Computed values

Calculations on amorphous Ni51Cu30P19 with r²SCAN (remark: a learned potential made the glass) yield a Young's modulus of 93.604 GPa.